Computed values

* CH3NC(CH3)(O)NCH2(ads) → CH3NC(CH3)O(ads) + CH2N(ads) on Co(0001): harmonic transition-state theory on optB88-vdW//rev-vdW-DF2 (remark: the same calculation in rev-vdW-DF2 missed its lab check on barriers) 200 °C forward rate constant, log10(k/s⁻¹) 12.0, 300 °C forward rate constant, log10(k/s⁻¹) 12.3, 400 °C forward rate constant, log10(k/s⁻¹) 12.5, 300 °C reverse rate constant per site at unit coverages, log10(k/s⁻¹) -1.7
* surface reaction IrH(CO)4(ads) → IrH(CO)3(ads) + CO(ads) on NH-covered Ir(111) (5.8 NH per nm²), surface cell area 1.03 nm²: harmonic transition-state theory on rev-vdW-DF2 (remark: this method missed its lab check on clean surfaces' barriers; the layer rearranges into a higher form than its reference, and a lower one may exist; an adsorbed state may be short-lived; an earlier saddle may be higher; may be too fast, as any rise to the separated fragments isn't counted) 200 °C forward rate constant, log10(k/s⁻¹) 11.7, 300 °C forward rate constant, log10(k/s⁻¹) 11.9, 400 °C forward rate constant, log10(k/s⁻¹) 12.1
* reaction Al(acac)Cl* → Al(acac)* + Cl* on Al/Cu-terminated θ-CuAl2(101), acac: acetylacetonate: harmonic transition-state theory on RPBE//rev-vdW-DF2 200 °C forward rate constant, log10(k/s⁻¹) 9.1, 300 °C forward rate constant, log10(k/s⁻¹) 10.0, 400 °C forward rate constant, log10(k/s⁻¹) 10.7
* the reaction CHCHCHCHCHCHO* → CHCHCCHCHCHO* + H* on Rh(100): harmonic transition-state theory on optB88-vdW//rev-vdW-DF2 (remark: the same calculation in rev-vdW-DF2 missed its lab check on barriers) 200 °C forward rate constant, log10(k/s⁻¹) 8.0, 300 °C forward rate constant, log10(k/s⁻¹) 8.9, 400 °C forward rate constant, log10(k/s⁻¹) 9.5, 300 °C reverse rate constant per site at unit coverages, log10(k/s⁻¹) 7.0
* reaction Sc(Me-amd)2* → Sc(CH3NC(CH3)NCH2)(Me-amd)* + H* on Sc/Si-terminated ScSi(010) (axes c < a < b), Me-amd: N,N'-dimethylacetamidinate: harmonic transition-state theory on RPBE//rev-vdW-DF2 200 °C forward rate constant, log10(k/s⁻¹) 2.9, 300 °C forward rate constant, log10(k/s⁻¹) 4.5, 400 °C forward rate constant, log10(k/s⁻¹) 5.8, 300 °C reverse rate constant per site at unit coverages, log10(k/s⁻¹) 4.0
* reaction Co(acac)2* → Co(acac)* + acac* on Si-terminated CoSi2(111) precovered with 2.7 acac per nm², 1.49 nm² cell, acac: acetylacetonate: harmonic transition-state theory on rev-vdW-DF2 (remark: this method missed its lab check on clean surfaces' barriers; an adsorbed state may be short-lived; the barrier may be far too high, as the path may not begin at the reactant's lowest pose; the layer rearranges into a higher form than its reference, and a lower one may exist; the search may have missed a lower arrangement of the layer; may be too fast, as any rise to the separated fragments isn't counted) 200 °C forward rate constant, log10(k/s⁻¹) -6.5, 300 °C forward rate constant, log10(k/s⁻¹) -3.6, 400 °C forward rate constant, log10(k/s⁻¹) -1.5
* reaction Ti(CH3CH(CH3)O)4* → Ti(CH3CH(CH3)O)3(CH3C(CH3)O)* + H* on Si-terminated C54-TiSi2(111) precovered with 7.7 Cl per nm², surface cell area 1.82 nm²: harmonic transition-state theory on r2SCAN+rVV10//rev-vdW-DF2 (remark: the same calculation in rev-vdW-DF2 missed its lab check on clean surfaces' barriers; the surface itself rearranges; an adsorbed state may be short-lived; the layer rearranges into a higher form than its reference, and a lower one may exist; may include a further rebuilding of the surface; may be too fast, as any rise to the separated fragments isn't counted) 200 °C forward rate constant, log10(k/s⁻¹) -3.5, 300 °C forward rate constant, log10(k/s⁻¹) -1.1, 400 °C forward rate constant, log10(k/s⁻¹) 0.6
* reaction Al(EtCp)I2* → AlI2* + (EtCp)* on Al/Co-terminated CoAl(110): harmonic transition-state theory on rev-vdW-DF2 (remark: this method missed its lab check on barriers; a bond is so stretched that an adsorbate may be little more than its pieces; an adsorbate's ring lies on the surface, and has nearly left its metal; the program warned about an electronic state; the barrier may be far too high, as the path may not begin at the reactant's lowest pose) 200 °C forward rate constant, log10(k/s⁻¹) -0.4, 300 °C forward rate constant, log10(k/s⁻¹) 2.1, 400 °C forward rate constant, log10(k/s⁻¹) 3.9
* reaction N2H4* → 2 NH2* on Ru(0001) precovered with 1.3 cod per nm², 1.59 nm² cell, cod: 1,5-cyclooctadiene: harmonic transition-state theory on r2SCAN+rVV10//rev-vdW-DF2 (remark: the same calculation in rev-vdW-DF2 missed its lab check on clean surfaces' barriers) 200 °C forward rate constant, log10(k/s⁻¹) 10.3, 300 °C forward rate constant, log10(k/s⁻¹) 10.8, 400 °C forward rate constant, log10(k/s⁻¹) 11.2, 300 °C reverse rate constant per site at unit coverages, log10(k/s⁻¹) -6.7
* cleavage of CH3NH* into CH2NH* + H* on a D0₂₃ ZrAl3(110) slab terminated by Al: harmonic transition-state theory on rev-vdW-DF2 (remark: this method missed its lab check on barriers) 200 °C forward rate constant, log10(k/s⁻¹) -7.2, 300 °C forward rate constant, log10(k/s⁻¹) -3.7, 400 °C forward rate constant, log10(k/s⁻¹) -1.3, 300 °C reverse rate constant per site at unit coverages, log10(k/s⁻¹) 3.6
* surface reaction Mo(C6H6)2(ads) → Mo(C6H6)(ads) + C6H6(ads) on CO-covered Mo(321) (6.6 CO per nm²), surface cell area 1.67 nm²: harmonic transition-state theory on r2SCAN+rVV10//rev-vdW-DF2 (remark: the same calculation in rev-vdW-DF2 missed its lab check on clean surfaces' barriers; a bond is so stretched that an adsorbate may be little more than its pieces; the saddle has no imaginary mode on a rigid slab; a lower path may have been missed; may be too fast, as any rise to the separated fragments isn't counted) 200 °C forward rate constant, log10(k/s⁻¹) 6.5, 300 °C forward rate constant, log10(k/s⁻¹) 7.6, 400 °C forward rate constant, log10(k/s⁻¹) 8.4
* the reaction HfH(NH2)CpCl2* → HfH(NH2)CpCl* + Cl* on Hf/N-terminated HfN(100): harmonic transition-state theory on r2SCAN+rVV10//rev-vdW-DF2 (remark: the same calculation in rev-vdW-DF2 missed its lab check on barriers) 200 °C forward rate constant, log10(k/s⁻¹) 9.4, 300 °C forward rate constant, log10(k/s⁻¹) 9.9, 400 °C forward rate constant, log10(k/s⁻¹) 10.3, 300 °C reverse rate constant per site at unit coverages, log10(k/s⁻¹) 5.4
* Al(CH3)2Cl(a) → Al(CH3)2(a) + Cl(a) on RuAl(110)-Al/Ru: harmonic transition-state theory on RPBE//rev-vdW-DF2 (remark: it probably has a faster way to split; no saddle, as the path falls straight to the products) 200 °C forward rate constant, log10(k/s⁻¹) 11.0, 300 °C forward rate constant, log10(k/s⁻¹) 11.2, 400 °C forward rate constant, log10(k/s⁻¹) 11.4, 300 °C reverse rate constant per site at unit coverages, log10(k/s⁻¹) 10.7, log10 of the reaction probability per incident gas molecule at 300 °C -0.2
* cleavage of Al(CH3)3Cl* into Al(CH3)3* and Cl* on Al/Cu-terminated η2-CuAl(001) (setting with b shortest and a longest): harmonic transition-state theory on r2SCAN+rVV10//rev-vdW-DF2 (remark: the same calculation in rev-vdW-DF2 missed its lab check on barriers; the saddle has no imaginary mode on a rigid slab; an earlier saddle may be higher) 200 °C forward rate constant, log10(k/s⁻¹) 10.9, 300 °C forward rate constant, log10(k/s⁻¹) 11.0, 400 °C forward rate constant, log10(k/s⁻¹) 11.1, 300 °C reverse rate constant per site at unit coverages, log10(k/s⁻¹) 8.1
* reaction Hf(N(CH3)2)3* → Hf(N(CH3)2)2* + N(CH3)2* on Si-terminated HfSi(210) (axes b < c < a): harmonic transition-state theory on optB88-vdW//rev-vdW-DF2 (remark: the same calculation in rev-vdW-DF2 missed its lab check on barriers; the saddle has no imaginary mode on a rigid slab) 200 °C forward rate constant, log10(k/s⁻¹) -0.1, 300 °C forward rate constant, log10(k/s⁻¹) 2.4, 400 °C forward rate constant, log10(k/s⁻¹) 4.1, 300 °C reverse rate constant per site at unit coverages, log10(k/s⁻¹) 8.6
* Si3H8* → SiH3SiH2SiH2* + H* on Cl-precovered, Si-terminated tetragonal WSi2(112) (8.0 Cl/nm²), surface cell area 1.24 nm²: harmonic transition-state theory on RPBE//rev-vdW-DF2 (remark: the surface itself rearranges; the layer rearranges into a lower form than its reference; the layer has a lower arrangement that the search missed; counts from the reactant's rearranged layer; the top may be too high, as its layer is in a higher form than the reactant's; may include a further rebuilding of the surface; the reactant is unbound in this method, so this means little) 200 °C forward rate constant, log10(k/s⁻¹) -5.1, 300 °C forward rate constant, log10(k/s⁻¹) -2.4, 400 °C forward rate constant, log10(k/s⁻¹) -0.5